We ran SevenNet-0 (machine-learned potential) on the neutral P self-interstitial in tetragonal ordered In0.25Al0.75P in P-4m2 (64-atom simulation cell, with respect to the elemental phases) and found that its defect formation energy is 2.2 eV. We ran AM05 on a neutral Pd-on-Se antisite in a sheet of palladium(II) selenite (PdSeO3) (40-atom simulation cell, with respect to the elemental phases) (remark: doubtful: it includes the strain energy of another functional's geometry) and found that its defect formation energy is 2.2 eV. We ran SevenNet-l3i5 (machine-learned potential) on a neutral missing Co atom in tetragonal BaCoFeP2 in I-4m2 (25-atom simulation cell, with respect to the elemental phases) and found that its defect formation energy is 1.4 eV. When a neutral Ge vacancy (site 6 of 8) in SnGe4 in Cm (30-atom cell, Ge-rich) is calculated with PBEsol, the defect formation energy is 1.7 eV. When a neutral missing Sr atom (next to 3 Ag and 2 Pd) in orthorhombic Ag2Pd2Sr7 in Imm2 (33-atom simulation cell, with respect to the elemental phases) is calculated with PET-OMat-S (machine-learned potential) (remark: doubtful: a label or description may not fit the structure that was computed), the defect formation energy is 1.1 eV. We ran LDA on a neutral missing In atom (next to 4 In and 8 Ti) in orthorhombic In3Ti5 in Cmmm (32-atom supercell, In-rich conditions) (remark: doubtful: it includes the strain energy of another functional's geometry) and found that its defect formation energy is 2.4 eV. When a neutral missing Al atom (site 1 of 2) in hexagonal Ag2Al in P-62m (27-atom supercell, Al-rich conditions) is calculated with r2SCAN (remark: doubtful), the defect formation energy is 0.3 eV. When a neutral missing Te atom (site 3 of 4) in trigonal NbSe4Te4W3 in P3m1 (36-atom simulation cell, with respect to the elemental phases) is calculated with rVV10, the defect formation energy is 1.7 eV. When a neutral Cu-on-Y antisite in tetragonal CuPt2Y in P4/mmm (32-atom simulation cell, with respect to the elemental phases) is calculated with PBEsol (remark: doubtful), the defect formation energy is 2.8 eV. We ran optB88-vdW on neutral interstitial B in monoclinic Ir6Sc5Sn in C2/m (24-atom simulation cell, with respect to the elemental phases) (remark: doubtful: it includes the strain energy of another functional's geometry) and found that its defect formation energy is 2.0 eV. When a neutral Sb-on-Cd antisite in BaCaCdSb2 in Cmc21 (30-atom cell, from the pure elements) is calculated with r2SCAN+D3(BJ)-ATM (remark: doubtful: it includes the strain energy of another functional's geometry), the defect formation energy is 1.8 eV. When a neutral missing Mg atom in tetragonal Al2Ga2Mg in I4/mmm (45-atom simulation cell, with respect to the elemental phases) is calculated with r2SCAN+SOC (remark: doubtful: it includes the strain energy of another functional's geometry), the defect formation energy is 0.5 eV.